Computed values

formula & case & functional & remark & result \\
\hline
OH-terminated amorphous HfO$_2$ (6.7 OH nm⁻²) & reaction O-H* + BuCHCH2 → O-(BuCHCH2·H)* (BuCHCH2 = 1-hexene), surface cell area 1.19 nm², p = 10 Pa & transition-state theory on HSE06-D3(BJ)//r²SCAN+rVV10 & r2SCAN+rVV10 missed its lab check on sticking probabilities; includes a surface proton's move; one patch of a glass that a learned potential made; the product can fall back, so it assumes a further step that takes 1 s & log10 of the net rate per site in s⁻¹ at 150 °C, for this reaction in the absence of competing ones -13.5; log10 of the net rate per site in s⁻¹ at 250 °C, for this reaction in the absence of competing ones -11.4; log10 of the net rate per site in s⁻¹ at 350 °C, for this reaction in the absence of competing ones -10.3; log10 of the net rate per site in s⁻¹ at 450 °C, for this reaction in the absence of competing ones -10.7 \\
bare tungsten(110) & reaction Hf(NMe2)4 → Hf(NMe2)3* + NMe2* (Hf(NMe2)4 = tetrakis(dimethylamido)hafnium) at a full inhibitor layer of ethanethiol (bound by EtSH → C2H5S* + ½ H2; 6.1 per nm²), surface cell area 1.48 nm², p = 10 Pa & transition-state theory on r²SCAN+rVV10 & not checked against measurements; from a constrained structure, not a true saddle; the final products' energy is unknown; the inhibitors move aside, over an unknown barrier; with estimated vibrations & log10 of the net rate per site in s⁻¹ at 150 °C, for this reaction in the absence of competing ones -44.7; log10 of the net rate per site in s⁻¹ at 250 °C, for this reaction in the absence of competing ones -37.5; log10 of the net rate per site in s⁻¹ at 350 °C, for this reaction in the absence of competing ones -32.6 \\
bare ruthenium(0001) & reaction [C4H7O]* + Hf(MeCp)2Me(OMe) → Me* + [C4H7O]Hf(MeCp)2(OMe)* (Hf(MeCp)2Me(OMe) = methoxo(methyl)bis(methylcyclopentadienyl)hafnium) at a full inhibitor layer of butanal (bound by butanal → C4H7O* + ½ H2; 3.8 per nm²), surface cell area 1.57 nm², p = 10 Pa & transition-state theory on r²SCAN+rVV10 & not checked against measurements; a product has no bond to the surface, and might desorb; an unconfirmed saddle; the product can fall back, so it assumes a further step that takes 1 s; with estimated vibrations & log10 of the net rate per site in s⁻¹ at 150 °C, for this reaction in the absence of competing ones -11.6; log10 of the net rate per site in s⁻¹ at 250 °C, for this reaction in the absence of competing ones -10.2; log10 of the net rate per site in s⁻¹ at 350 °C, for this reaction in the absence of competing ones -10.1 \\
methylated amorphous SiO2 (a model of SiOCH), with 2.8 Si-CH3 and 1.4 OH per nm² & reaction Ru(chd)(CO)3 → Ru(chd)(CO)2* + CO (Ru(chd)(CO)3 = tricarbonyl(1,3-cyclohexadiene)ruthenium), 1.45 nm² cell, gas at 10 Pa & transition-state theory on rev-vdW-DF2//r²SCAN+rVV10 & this method missed its lab check on sticking probabilities; one patch of a glass that a learned potential made; the slab may have a lower form; with estimated vibrations & log10 of the net rate per site in s⁻¹ at 150 °C, for this reaction in the absence of competing ones -13.5; log10 of the net rate per site in s⁻¹ at 250 °C, for this reaction in the absence of competing ones -11.2; log10 of the net rate per site in s⁻¹ at 350 °C, for this reaction in the absence of competing ones -9.6; log10 of the net rate per site in s⁻¹ at 450 °C, for this reaction in the absence of competing ones -8.4 \\
bare molybdenum(110) & reaction MoOF4 → MoOF3* + F* at a full inhibitor layer of butanethiol (bound by BuSH → C4H9S* + ½ H2; 5.9 per nm²), surface cell area 1.54 nm², p = 10 Pa & transition-state theory on rev-vdW-DF2//r²SCAN+rVV10 & not checked against measurements; from a constrained structure, not a true saddle; its electronic state is in doubt; the adsorbed precursor is ionized, so this holds only at about one per cell; the inhibitors move aside, over an unknown barrier; the product can fall back, so it assumes a further step that takes 1 s; the top may be a constrained point on the way into the layer; with estimated vibrations & log10 of the net rate per site in s⁻¹ at 250 °C, for this reaction in the absence of competing ones -8.7; log10 of the net rate per site in s⁻¹ at 400 °C, for this reaction in the absence of competing ones -6.8; log10 of the net rate per site in s⁻¹ at 550 °C, for this reaction in the absence of competing ones -7.2 \\
amorphous Si$_3$N$_4$ with 4.3×10¹⁴ cm⁻² NH$_2$ and 4.3×10¹⁴ cm⁻² NH & reaction N-H* + MoCl5 → N-MoCl4* + HCl at a full inhibitor layer of CF3COOH (bound by CF3COOH + NH2* → C2O2F3* + NH3; 3.4 per nm²), surface cell area 1.16 nm², p = 10 Pa & transition-state theory on optB88-vdW//r²SCAN+rVV10 & not checked against measurements; its edge-sharing tetrahedra may be unusually reactive; one patch of a glass that a learned potential made; the slab has a lower form; with estimated vibrations & log10 of the net rate per site in s⁻¹ at 250 °C, for this reaction in the absence of competing ones -15.2; log10 of the net rate per site in s⁻¹ at 400 °C, for this reaction in the absence of competing ones -12.2; log10 of the net rate per site in s⁻¹ at 550 °C, for this reaction in the absence of competing ones -10.4 \\
Cu2O(100) with 5.6 bridging OH per nm² (a model of copper's native oxide), carrying the product of Mo(CO)6 → Mo(CO)5* + CO & reaction Mo(CO)5* + H2 → Mo(CO)4(H2)* + CO, surface cell area 1.43 nm², p = 10 Pa & transition-state theory on HSE06-D3(BJ)//r²SCAN+rVV10 & not checked against measurements; a lower path may exist; the ligand could probably leave far faster unaided & log10 of the net rate per site in s⁻¹ at 150 °C, for this reaction in the absence of competing ones -10.0; log10 of the net rate per site in s⁻¹ at 250 °C, for this reaction in the absence of competing ones -6.9; log10 of the net rate per site in s⁻¹ at 350 °C, for this reaction in the absence of competing ones -4.9; log10 of the net rate per site in s⁻¹ at 450 °C, for this reaction in the absence of competing ones -3.4 \\
bare copper(111) & reaction [CH3S]* + HfCl4 → Cl* + [CH3S]HfCl3 at a full inhibitor layer of methanethiol (bound by MeSH → CH3S* + ½ H2; 6.1 per nm²), less one molecule per cell,, surface cell area 1.48 nm², p = 10 Pa & transition-state theory on r²SCAN+rVV10 & not checked against measurements; no saddle was found; the products lie above the transition state; with estimated vibrations & log10 of the net rate per site in s⁻¹ at 150 °C, for this reaction in the absence of competing ones -10.7; log10 of the net rate per site in s⁻¹ at 250 °C, for this reaction in the absence of competing ones -5.2; log10 of the net rate per site in s⁻¹ at 350 °C, for this reaction in the absence of competing ones -1.4 \\
a-MoO$_3$ with 4.1 OH/nm² (Mo native oxide model) & reaction Hf(OiPr)4 → Hf(OiPr)3* + OiPr* (Hf(OiPr)4 = tetraisopropoxohafnium), surface cell area 1.46 nm², p = 10 Pa & transition-state theory on optB88-vdW//r²SCAN+rVV10 & r2SCAN+rVV10 missed its lab check on sticking probabilities; crowded by its periodic images; from a constrained structure, not a true saddle; includes a rearrangement of the surface; one patch of a glass that a learned potential made; the product can fall back, so it assumes a further step that takes 1 s; with estimated vibrations & log10 of the net rate per site in s⁻¹ at 150 °C, for this reaction in the absence of competing ones 1.6; log10 of the net rate per site in s⁻¹ at 250 °C, for this reaction in the absence of competing ones 1.3; log10 of the net rate per site in s⁻¹ at 350 °C, for this reaction in the absence of competing ones 0.4; log10 of the net rate per site in s⁻¹ at 450 °C, for this reaction in the absence of competing ones -2.0 \\
clean TiN (100) facet & reaction [C6H6N]* + Ru(C6H6)(chd) → [C6H6N]Ru(C6H6)* + chd (Ru(C6H6)(chd) = (benzene)(1,3-cyclohexadiene)ruthenium) at a full inhibitor layer of aniline (bound by aniline → C6H6N* + ½ H2; 4.5 per nm²), less one molecule per cell,, surface cell area 1.78 nm², p = 10 Pa & transition-state theory on optB88-vdW//r²SCAN+rVV10 & not checked against measurements; a spectator ligand has slipped on or left its metal; an unconfirmed saddle; its electronic state is in doubt; the separated products may be too high; with estimated vibrations & log10 of the net rate per site in s⁻¹ at 150 °C, for this reaction in the absence of competing ones -19.8; log10 of the net rate per site in s⁻¹ at 250 °C, for this reaction in the absence of competing ones -16.3; log10 of the net rate per site in s⁻¹ at 350 °C, for this reaction in the absence of competing ones -13.8 \\
OH-terminated amorphous Al$_2$O$_3$ (7.2 OH nm⁻²) & reaction AlMe3 → AlMe2* + Me* (AlMe3 = trimethylaluminium) at a full inhibitor layer of acetic acid (bound by AcOH + OH* → C2H3O2* + H2O; 5.4 per nm²), less one molecule per cell,, surface cell area 1.11 nm², p = 10 Pa & transition-state theory on ωB97M-V//r²SCAN+rVV10 & not checked against measurements; from a constrained structure, not a true saddle; one patch of a glass that a learned potential made; other bonds change too; the product can fall back, so it assumes a further step that takes 1 s; the reference layer relaxed to a lower form; the slab has a lower form; with estimated vibrations & log10 of the net rate per site in s⁻¹ at 150 °C, for this reaction in the absence of competing ones -22.2; log10 of the net rate per site in s⁻¹ at 250 °C, for this reaction in the absence of competing ones -18.7; log10 of the net rate per site in s⁻¹ at 350 °C, for this reaction in the absence of competing ones -18.1 \\
bare platinum(111) & reaction SiMe3(NMe2) → C5H14NSi* + H* (by C-H scission; SiMe3(NMe2) = (dimethylamino)trimethylsilane), surface cell area 1.07 nm², p = 10 Pa & transition-state theory on r²SCAN+rVV10 & this method missed its lab check on sticking probabilities; assumes that the H is carried off; its electronic state is in doubt & log10 of the net rate per site in s⁻¹ at 150 °C, for this reaction in the absence of competing ones 4.4; log10 of the net rate per site in s⁻¹ at 250 °C, for this reaction in the absence of competing ones 4.3; log10 of the net rate per site in s⁻¹ at 350 °C, for this reaction in the absence of competing ones 4.3; log10 of the net rate per site in s⁻¹ at 450 °C, for this reaction in the absence of competing ones 4.1 \\
amorphous TiO2 with 4.1 OH per nm² & reaction O-H* + TiCl4 → O-TiCl3* + HCl at a full inhibitor layer of aniline (bound by aniline + OH* → C6H6N* + H2O; 2.7 per nm²), 1.46 nm² cell, gas at 10 Pa & transition-state theory on HSE06-D3(BJ)//r²SCAN+rVV10 & not checked against measurements; one patch of a glass that a learned potential made; with estimated vibrations & log10 of the net rate per site in s⁻¹ at 150 °C, for this reaction in the absence of competing ones 2.0; log10 of the net rate per site in s⁻¹ at 250 °C, for this reaction in the absence of competing ones 3.9; log10 of the net rate per site in s⁻¹ at 350 °C, for this reaction in the absence of competing ones 4.2 \\
dimerized Si(100)-(2×1) surface saturated with one H atom per dimer atom & reaction Si-H* + Hf(NMe2)4 → Si-Hf(NMe2)3* + HNMe2 (Hf(NMe2)4 = tetrakis(dimethylamido)hafnium) at a full inhibitor layer of butylphosphonic acid (bound by BuPO3H2 + H* → PC4H10O3* + H2; 5.1 per nm²), surface cell area 1.18 nm², p = 10 Pa & transition-state theory on HSE06-D3(BJ)//r²SCAN+rVV10 & not checked against measurements; a surface atom is drawn up, over an unknown barrier; from a constrained structure, not a true saddle; its electronic state is in doubt; other bonds change too; the final products' energy is unknown; with estimated vibrations & log10 of the net rate per site in s⁻¹ at 150 °C, for this reaction in the absence of competing ones -78.1; log10 of the net rate per site in s⁻¹ at 250 °C, for this reaction in the absence of competing ones -64.2; log10 of the net rate per site in s⁻¹ at 350 °C, for this reaction in the absence of competing ones -54.7 \\
amorphous Si$_2$N$_2$O surface model with NH$_2$, OH and NH groups at respective areal densities of 1.7, 3.4 and 3.4 nm⁻² & reaction N-H* + Hf(NEtMe)4 → N-Hf(NEtMe)3* + HNEtMe (Hf(NEtMe)4 = tetrakis(ethylmethylamido)hafnium), surface cell area 1.18 nm², p = 10 Pa & transition-state theory on HSE06-D3(BJ)//r²SCAN+rVV10 & r2SCAN+rVV10 missed its lab check on sticking probabilities; crowded by its periodic images; its edge-sharing tetrahedra may be unusually reactive; one patch of a glass that a learned potential made; the slab has a lower form; with estimated vibrations & log10 of the net rate per site in s⁻¹ at 150 °C, for this reaction in the absence of competing ones 1.2; log10 of the net rate per site in s⁻¹ at 250 °C, for this reaction in the absence of competing ones -0.9; log10 of the net rate per site in s⁻¹ at 350 °C, for this reaction in the absence of competing ones -2.3; log10 of the net rate per site in s⁻¹ at 450 °C, for this reaction in the absence of competing ones -3.3 \\